[GGA-PBE] C2 N3 Nb2 W3 (P-6m2), -1% biaxial strain in the (0001) plane: near-Fermi-level density of states (DOS, window half-width ≈ 0.2 eV) = 0.281 states/eV per atom, strain energy = 5.028 meV atom⁻¹, average in-plane stress (tensile positive) = -7.487 GPa
[LDA] Ga1 In2 Se3 (P-3m1), on the lattice of In2GaTe3 (remark: doubtful): near-Fermi-level density of states (DOS, window half-width ≈ 0.2 eV) = 0.432 states/eV per atom
[GGA-PBEsol] N2 W1 Zr1 (P-6m2): near-Fermi-level density of states (DOS, window half-width ≈ 0.2 eV) = 0.229 states/eV per atom, mean Fermi velocity ⟨vF⟩ = 2.861 10⁵ m/s
[r2SCAN+rVV10] Th2PtAu3 (P-6m2): near-Fermi-level density of states (DOS, window half-width ≈ 0.2 eV) = 0.692 states/eV per atom
[LDA] Cd1 Se1 Sn1 Te1 (Cm): near-Fermi-level density of states (DOS, window half-width ≈ 0.2 eV) = 0.152 states/eV per atom
[GGA-PBEsol] K1 O1 Se1 Ti1 (Pmm2), -1.5% biaxial strain in the (100) plane: near-Fermi-level density of states (DOS, window half-width ≈ 0.2 eV) = 0.499 states/eV per atom, mean Fermi velocity ⟨vF⟩ = 1.852 10⁵ m/s, near-EF spin polarization = 95.31 %, largest local magnetic moment (spin contribution) = 0.565 Bohr magnetons, average in-plane stress (tensile positive) = -1.435 GPa
[PW91] orthorhombic WP2, +2.4% uniaxial strain along [100]: near-Fermi-level density of states (DOS, window half-width ≈ 0.2 eV) = 0.191 states/eV per atom
[r²SCAN] Bi1 Cs3 (P6_3/mmc) (remark: doubtful): near-Fermi-level density of states (DOS, window half-width ≈ 0.2 eV) = 0.183 states/eV per atom
[GGA-PBEsol] Hf1 Nb1 O6 Sn2 (Fm-3m): near-Fermi-level density of states (DOS, window half-width ≈ 0.2 eV) = 0.434 states/eV per atom
[revPBE] Au3 B2 C2 Mn1 (P-6m2): near-Fermi-level density of states (DOS, window half-width ≈ 0.2 eV) = 0.497 states/eV per atom
[LDA] Re1 S4 W1 (P-6m2), at 4 GPa: near-Fermi-level density of states (DOS, window half-width ≈ 0.2 eV) = 0.526 states/eV per atom, largest local magnetic moment (spin contribution) = 0.000 Bohr magnetons
[GGA-PBEsol] tetragonal MoSi2, at 12 GPa: near-Fermi-level density of states (DOS, window half-width ≈ 0.2 eV) = 0.086 states/eV per atom
[GGA-PBEsol] Hf1 Nb1 S4, nanosheet: near-Fermi-level density of states (DOS, window half-width ≈ 0.2 eV) = 0.354 states/eV per atom
[PBE+D3(BJ)] La2Cu2In (P4/mbm): near-Fermi-level density of states (DOS, window half-width ≈ 0.2 eV) = 0.765 states/eV per atom
[PBE+D3(BJ)] Al2 Pb1 (I4/mmm): near-Fermi-level density of states (DOS, window half-width ≈ 0.2 eV) = 0.468 states/eV per atom, mean Fermi velocity ⟨vF⟩ = 11.31 10⁵ m/s
[GGA-PBE] Ge2 Pd6 Si1 (P-6): near-Fermi-level density of states (DOS, window half-width ≈ 0.2 eV) = 0.211 states/eV per atom
[revTPSS] Ni3 Pt1 (Cmmm): near-Fermi-level density of states (DOS, window half-width ≈ 0.2 eV) = 1.348 states/eV per atom, near-EF spin polarization = -66.87 %, largest local magnetic moment (spin contribution) = 0.782 Bohr magnetons
[GFN1-xTB (tight binding)] C1 Si7 (Amm2): near-Fermi-level density of states (DOS, window half-width ≈ 0.2 eV) = 0.130 states/eV per atom
[rVV10] B1 Ga1 P1 Sb1 (Pmm2): near-Fermi-level density of states (DOS, window half-width ≈ 0.2 eV) = 0.387 states/eV per atom, mean Fermi velocity ⟨vF⟩ = 6.941 10⁵ m/s
[GGA-PBE] Se (Pm-3m): near-Fermi-level density of states (DOS, window half-width ≈ 0.2 eV) = 0.508 states/eV per atom, mean Fermi velocity ⟨vF⟩ = 15.72 10⁵ m/s
[GGA-PBEsol] Mn1 Pb1 (P2_13) (remark: doubtful): near-Fermi-level density of states (DOS, window half-width ≈ 0.2 eV) = 0.943 states/eV per atom
[GGA-PBEsol] Al2 Ga1 Ge1 Sr2 (Pmm2), +1.5% biaxial strain in the (100) plane, other dimensions held: near-Fermi-level density of states (DOS, window half-width ≈ 0.2 eV) = 0.358 states/eV per atom, strain energy = 3.504 meV atom⁻¹, average in-plane stress (tensile positive) = 1.586 GPa
[GGA-PBEsol] Sr2TiNbO6 (P4/mmm), -1.6% biaxial strain in the (110) plane: near-Fermi-level density of states (DOS, window half-width ≈ 0.2 eV) = 0.185 states/eV per atom, strain energy = 7.327 meV atom⁻¹, average in-plane stress (tensile positive) = -5.845 GPa
[GGA-PBE] Ge2 Hf2 I1 P1 (P4mm), on the lattice of Hf2Si2PI (remark: doubtful): near-Fermi-level density of states (DOS, window half-width ≈ 0.2 eV) = 0.184 states/eV per atom
[LDA] Fe1 Ni3 (Pmmm): near-Fermi-level density of states (DOS, window half-width ≈ 0.2 eV) = 1.094 states/eV per atom, mean Fermi velocity ⟨vF⟩ = 2.593 10⁵ m/s, near-EF spin polarization = -52.77 %, largest local magnetic moment (spin contribution) = 2.468 Bohr magnetons; vs lab value: Fe1 Ni3 (Cu3Au type, Pm-3m): ordered moment 2.97 μB (for Fe, ordered, neutron diffraction)
[LAK] O6 Tc1 W1 (P4/mmm), on the lattice of ReTcO6: near-Fermi-level density of states (DOS, window half-width ≈ 0.2 eV) = 0.200 states/eV per atom
[r²SCAN] Cd1 Ce1 Cu1 O4 (I4mm), +1.5% uniaxial strain along [110], other dimensions held: near-Fermi-level density of states (DOS, window half-width ≈ 0.2 eV) = 0.123 states/eV per atom, strain energy = 2.578 meV atom⁻¹, σ (uniaxial, tension positive) = 4.899 GPa
[GGA-PBE] Si2 Ti1 Zr1 (Pmm2): near-Fermi-level density of states (DOS, window half-width ≈ 0.2 eV) = 0.531 states/eV per atom, mean Fermi velocity ⟨vF⟩ = 4.241 10⁵ m/s
[GGA-PBEsol] O6 Pb2 Sb1 V1 (Pmm2): near-Fermi-level density of states (DOS, window half-width ≈ 0.2 eV) = 0.243 states/eV per atom, near-EF spin polarization = 65.74 %, largest local magnetic moment (spin contribution) = 0.663 Bohr magnetons
[GGA-PBEsol] Cu2 Ni2 Ru1 (C2/m), -3% biaxial strain in the (100) plane: near-Fermi-level density of states (DOS, window half-width ≈ 0.2 eV) = 1.131 states/eV per atom, near-EF spin polarization = -20.64 %, largest local magnetic moment (spin contribution) = 0.902 Bohr magnetons, strain energy = 18.38 meV atom⁻¹, average in-plane stress (tensile positive) = -8.900 GPa
[GGA-PBEsol] ZrIrSi2 (Pmc21) (remark: doubtful: the average over energy may be far from the value at the Fermi level itself, and can even change the other way): near-Fermi-level density of states (DOS, window half-width ≈ 0.2 eV) = 0.504 states/eV per atom
[r²SCAN] C1 N4 Ta1 W4 (P-6m2), +1% biaxial strain in the (0001) plane (remark: doubtful: the k-mesh, or the interpolation on it, may be too coarse): near-Fermi-level density of states (DOS, window half-width ≈ 0.2 eV) = 0.380 states/eV per atom